Within DFT-PBEsol, LaSnBi (Cmcm) is found to have a bulk modulus of 57 GPa. Within DFT-r2SCAN, monoclinic Hf4CN2 (C2/m) is found to have a bulk modulus of 220 GPa. Within DFT-r2SCAN, orthorhombic FeCoB2 (Pmc21) is found to have a bulk modulus of 278 GPa. Within DFT-r2SCAN, orthorhombic AlOF (aluminium oxyfluoride) (Pnma) is found to have a bulk modulus of 104 GPa. Within DFT-r2SCAN, Ruddlesden-Popper Ba2ZrO4 is found to have a bulk modulus of 116 GPa. Within r²SCAN+rVV10, Pb2TeSe (R-3m) is found to have a bulk modulus of 49 GPa. Within DFT-r2SCAN, Ga4SnO8 (C2/m) is found to have a bulk modulus of 165 GPa. orthorhombic InB3O6 (Ibam) was studied in DFT-r2SCAN, where its bulk modulus equals 162 GPa. tetragonal CuIn3Sb2Te2 (P-4m2) was studied in DFT-r2SCAN, where its bulk modulus equals 45 GPa. Within r²SCAN+D4, rhombohedral BiGeTe3 (R-3) is found to have a bulk modulus of 21 GPa. 2H-copper scandium oxide (P63/mmc) was studied in DFT-r2SCAN, where its bulk modulus equals 150 GPa. hexagonal Zr5CuBi3 (P63/mcm) was studied in r²SCAN+rVV10, where its bulk modulus equals 115 GPa. Within DFT-r2SCAN, Sr3GeO (Pnma) is found to have a bulk modulus of 49 GPa. rhombohedral Y2CuAl3 (R-3m) was studied in DFT-r2SCAN, where its bulk modulus equals 86 GPa. trigonal Ca2Ga2Se2S3 (P-3m1) was studied in DFT-r2SCAN, where its bulk modulus equals 28 GPa. Within DFT-r2SCAN, rhombohedral Zn4SeS3 (R3m) is found to have a bulk modulus of 75 GPa. Within DFT-r2SCAN, monoclinic Cd3Te2S (Cc) is found to have a bulk modulus of 46 GPa. Within DFT-r2SCAN, tetragonal MgZn4Se5 (I-4) is found to have a bulk modulus of 62 GPa. HfTa2Se6 (C2/m) was studied in r²SCAN+rVV10, where its bulk modulus equals 41 GPa. Within DFT-r2SCAN, hexagonal YRh6Si4 (P-6m2) is found to have a bulk modulus of 220 GPa. Within r²SCAN+rVV10, Ba6SbP3 (I-42d) is found to have a bulk modulus of 29 GPa. Within DFT-r2SCAN, TaAl2 (I41/amd) is found to have a bulk modulus of 147 GPa. Fe2TiSi (Fm-3m) was studied in DFT-r2SCAN, where its bulk modulus equals 251 GPa. Within DFT-r2SCAN, cubic ScHf6N8 (Fm-3m) is found to have a bulk modulus of 254 GPa.